Simulation summary

Crystal & Symmetry & Case & Theory & Remark & Electron work function [eV] \\
\hline
MgLuLi$_2$ & Fm$\bar{3}$m, #225 & (110)-oriented surface, thickness t = 12.5 Å & WC & - & 2.84 \\
ordered In$_{0.25}$Al$_{0.75}$ & P6$_3$/mmc, #194 & (0001)-oriented surface, thickness t = 12.8 Å & RPBE & - & 3.64 \\
C$_2$As$_2$Te & P$\bar{3}$m1, #164 & two-dimensional structure, 2 layers thick & r²SCAN+D3(BJ) & - & 4.74 \\
NiPd & R$\bar{3}$m, #166 & (11$\bar{2}$0)-oriented surface, thickness t = 6.7 Å & PBE & - & 4.52 \\
Sb2S3 & - & I substituting for S (6-fold site) in a sheet, under -0.5% of biaxial strain in its plane, 16.7% I & HSEsol & doubtful & 5.25 \\
L10 NiFe & - & (110)-oriented surface, thickness t = 5.2 Å & PBEsol & - & 4.81 \\
WTe2 & - & sheet & PBE & - & 4.35 \\
FeNiB$_2$ & Pmn2$_1$, #31 & (100)-oriented surface, thickness t = 4.6 Å & PBE & doubtful & 5.18 \\